crystal  space group  method  remark  result
ordered GaAs0.2Sb0.8  I-4m2, no. 119  PET-MAD-S 1.6 (machine-learned potential)  -  elastic constant C44 42.15 GPa; Poisson's ratio (Hill average) 0.242; Vickers hardness (empirical estimate) 4.872 GPa; longitudinal speed of sound in a polycrystal 4.163 km/s; transverse speed of sound in a polycrystal 2.428 km/s; elastic Debye temperature 265.2 K
SnGeSeTe  R3m  PET-MAD-S 1.6 (machine-learned potential)  doubtful: it relaxed to a cell whose proportions differ from the given one's by over 8%  elastic constant C44 25.74 GPa; Poisson's ratio (Hill average) 0.229; longitudinal speed of sound in a polycrystal 2.926 km/s; transverse speed of sound in a polycrystal 1.735 km/s; elastic Debye temperature 187.2 K